First-principles data

V3As2Se3 (P1, no. 1) by r2SCAN+rVV10 → formation energy -0.70 eV/atom
Y4FeAs4O (P-4m2, no. 115) by r2SCAN+rVV10 → formation energy -1.75 eV/atom
GaHfF7 (P21/c) by r2SCAN → formation energy -3.55 eV/atom
Na4PbO4 (Cmcm) by r2SCAN → formation energy -1.41 eV/atom
Cd2TeSe (Pmc21) by r2SCAN+rVV10 → formation energy -0.61 eV/atom
potassium hexafluoroniobate (Fm-3m, no. 225) by r2SCAN → formation energy -3.39 eV/atom
NiSc2O4 (P4122, no. 91) by r2SCAN+U → formation energy -3.07 eV/atom
Na2Li4Mg2O5 (P42/mnm) by r2SCAN+U → formation energy -2.08 eV/atom
Sr2CaY2Fe2Nb2As2N6S (I4/mmm, no. 139) by r2SCAN → formation energy -1.40 eV/atom
Sr4S3 (P-3m1, no. 164) by r2SCAN → formation energy -2.04 eV/atom
V5SiO12 (P2/m) by r2SCAN+U → formation energy -2.52 eV/atom
Sr3NiO4 (C2/m) by r2SCAN+U → formation energy -2.54 eV/atom